Calculated properties

When the reaction [C2H3O2]* + MoF6 → F* + [C2H3O2]MoF5* at a full inhibitor layer of acetic acid (bound by AcOH + OH* → C2H3O2* + H2O; 5.4 per nm²) on amorphous Al2O3 surface bearing 7.2 OH groups per nm² (supercell area 1.11 nm², p_gas = 10 Pa) is calculated with transition-state theory on rev-vdW-DF2//r²SCAN+rVV10 (remark: not checked against measurements; from a constrained structure, not a true saddle; one patch of a glass that a learned potential made; the constraint may raise the top; the reference layer relaxed to a lower form; the slab has a lower form; with estimated vibrations), the log10 of the forward rate constant from the adsorbed state (s⁻¹) at 400 °C is -4.4.

When the aqueous oxidation of the Si-Si bond of Si(AsH2)(SiH3)(OH)-SiH3 (a cluster model of silicon with arsenic) by HO2⁻ (stepwise oxidative pathway, 1 M etchant, 3 added explicit waters) is calculated with ωB97M-V/C-PCM//B3LYP-D4 (remark: this method missed its lab check; the change with temperature is unreliable), the log10 k (Eyring, per bond, k in s⁻¹, 80 °C, 1 M etchant) is 8.6.